DFT results

We ran ωB97M-V//ωB97X-D3(BJ) on the gas-phase dissociation SrMe2⁻ → SrMe⁻ + CH3 (remark: not checked against measurements) and found that its dissociation energy at 0 K is 1.78 eV.
When SiH3I adsorbed on Cu(111) is calculated with detailed balance with unit sticking on optB88-vdW//rev-vdW-DF2 (remark: the same calculation in rev-vdW-DF2 missed its lab check on binding energies), the lg(k_des/s⁻¹) at T = 200 °C is 10.9, the lg(k_des/s⁻¹) at T = 300 °C is 11.8 and the lg(k_des/s⁻¹) at T = 400 °C is 12.5.
When the gas-phase proton-transfer reaction TiBr4 + CH3OH → Ti(CH3O)Br3 + HBr is calculated with ωB97M-V//ωB97X-D3(BJ), the κ_Eckart (highest TS, 100 °C) is 1.6, the κ_Eckart (highest TS, 200 °C) is 1.4, the κ_Eckart (highest TS, 300 °C) is 1.2 and the κ_Eckart (highest TS, 400 °C) is 1.2.
When a Se atom (bonded to 2 H, and to Co of the surface) of intact adsorbed H2Se on clean CoSi2(111) surface with Si–Co–Si trilayer termination (adsorbed at an areal density of 0.91/nm²) is calculated with r2SCAN ΔSCF on r2SCAN+rVV10 geometries (remark: its lab check passed, but had no case like this; its calibration, in a metal, may not carry over; at best metastable, as a reacted form is lower), the Fermi-referenced Se 3d5/2 XPS binding energy calibrated to a single measured peak is 56.12 eV.
We ran r2SCAN+rVV10 on MoO2Cl2 adsorbed on a full inhibitor layer of ethanethiol (bound by EtSH → C2H5S* + ½ H2; 5.0 per nm²) on clean TiN(100) (A = 1.78 nm² per cell) and found that its smallest separation between an Mo atom of the molecule and an H atom of an inhibitor is 3.21 angstrom, its height of the precursor's Mo relative to the undisturbed layer's topmost non-H atom is 2.8 angstrom and its sum of the Bader net atomic charges over the adsorbed molecule is -0.17 e.
When the reaction O-H* + AlMe3 → O-AlMe2* + CH4 (AlMe3 = trimethylaluminium) at a full inhibitor layer of acetic acid (bound by AcOH + OH* → C2H3O2* + H2O; 5.4 per nm²) on non-crystalline Al2O3 with 7.2 surface OH groups per square nanometer (A = 1.11 nm² per cell) is calculated with HSE06-D3(BJ)//r2SCAN+rVV10 (remark: not checked against measurements; from a constrained structure, not a true saddle; one patch of a glass that a learned potential made; the reference layer relaxed to a lower form; the slab has a lower form), the ETS − E(separated reactants) is 0.12 eV, the activation barrier from the adsorbed state is 1.40 eV and the inhibitor-induced shift in transition-state energy (inhibited minus uninhibited surface, each at its best site) is 1.57 eV.
We ran r2SCAN+rVV10 on the reaction MoCl5 → MoCl4* + Cl* at a full inhibitor layer of aniline (bound by aniline + OH* → C6H6N* + H2O; 3.9 per nm²), less one molecule per cell, on non-crystalline Ta2O5 with 4.7 surface OH groups per square nanometer (A = 1.27 nm² per cell) (remark: not checked against measurements; an unconfirmed saddle; one patch of a glass that a learned potential made; the slab has a lower form) and found that its ETS − E(separated reactants) is -0.42 eV.
We ran rev-vdW-DF2 on MoO2Cl2 on Si-terminated Mo5Si3(110) and found that its d(Mo_ads–Si_surf), shortest is 2.49 angstrom, its d_min(Mo_ads-Mo_surf) is 2.91 angstrom, its d(Cl_ads–Mo_surf), shortest is 2.52 angstrom, its d(O_ads–Si_surf), shortest is 1.66 angstrom, its d(Mo–Cl) in the adsorbate is 2.56 angstrom and its d(Mo–O) in the adsorbate is 1.99 angstrom.
We ran RPBE//rev-vdW-DF2 on the bond-breaking step CH3OH* → CH2OH* + hydrogen adatom on rhodium (111) with a preadsorbed CO density of 6.0 nm⁻² (in-plane cell area 1.01 nm²) (remark: not checked against measurements) and found that its ΔrE for separately adsorbed species is 0.25 eV.
When the surface reaction N(CH3)2_ads → CH3NCH2_ads + H_ads on NiAl(110), Al/Ni termination is calculated with RPBE//rev-vdW-DF2 (remark: not checked against measurements), the ΔrE for separately adsorbed species is 0.37 eV.
When [MoO2(O2)(OH)]⁻(aq) (roughly trigonal bipyramidal, singlet, ligand bound by 2 O; ligand, in any protonation state: peroxide) is calculated with ωB97M-V/SMD//B3LYP-D4 with no outer waters, the energy of the highest occupied molecular orbital is -9.569 eV, the lowest unoccupied molecular orbital (LUMO) energy (state may be diffuse) is 0.735 eV, the gas-to-solution transfer energy (continuum solvent model) is -259.0 kJ mol⁻¹ and the μ about the COM is 2.88 D.
When gaseous CO2 (name: carbon dioxide) is calculated with ωB97X-D3(BJ), the ZPE is 0.323 eV.
When the reactant complex of the gas-phase abstraction Cu(dmap)2 + H → Cu(CH3N(CH2)CH2CH(CH3)O)(dmap) + H2 (singlet; dmap: 1-dimethylamino-2-propoxide) is calculated with ωB97X-D3(BJ), the entropy minus the summed entropies of the isolated reactants, all at 1 bar and 298 K is -108.7 J/(mol K), the Cu–H distance for the extra bond between the two reactants is 1.42 angstrom, the Mayer bond order for the additional inter-reactant Cu-H bond is 0.82 and the sum of Hirshfeld charges on the atoms of the first reactant is 0.05 e.
We ran HSE06 on r2SCAN geometries on an O atom (bonded to 3 Ga; 3.26 Å from the defect) at an O vacancy (charge +2; the missing O was bonded to 3 Ga; nearest metals Ga at 2.4 Å, Ga at 2.4 Å, Ga at 3.0 Å, Ga at 3.2 Å and Ga at 3.5 Å) in Ga2O3 in the amorphous phase (remark: such values missed their lab check; a learned potential made the glass; includes a lasting rearrangement of the glass) and found that its ¹⁷O C_Q is 4.50 MHz.
When the gas-phase reaction RuO4 + Si(OH)(OSiH3)3 → RuO3(OSi(OSiH3)3)(OH) (second reactant: a molecular model of a lone silanol; surface modeled: silica) is calculated with ωB97X-D3(BJ) (remark: a species has a lower, rearranged form), the d(H–O) of the broken bond in the product is 1.85 angstrom, the Mayer bond order of the broken H-O bond in the product is 0.02, the interatomic distance R(Ru-O) of the newly created bond in the product is 1.97 angstrom, the Mayer bond order of the new Ru-O bond in the product is 0.71, the interatomic distance R(H-O) of the newly created bond in the product is 0.98 angstrom and the Mayer bond order of the new H-O bond in the product is 0.93.
We ran harmonic transition-state theory on r2SCAN+rVV10//rev-vdW-DF2 on the dissociation of adsorbed RuH(PF3)3 into adsorbed Ru(PF3)3 and adsorbed H on the Ru/Si-terminated (110) surface of CsCl-type RuSi (remark: the same calculation in rev-vdW-DF2 missed its lab check on barriers) and found that its log₁₀ of the forward rate constant kf (s⁻¹) at 200 °C is 3.0, its log₁₀ of the forward rate constant kf (s⁻¹) at 300 °C is 4.9, its log₁₀ of the forward rate constant kf (s⁻¹) at 400 °C is 6.3 and its log10 of the reverse reaction rate per site in s⁻¹ at unit coverages and 300 °C is 5.1.